Formula	Space group	Case	Theory	Electron work function [eV]
CaNiSi2(11-20) surface	#194	9.6 Å thick film	rMS-RPBEl	3.8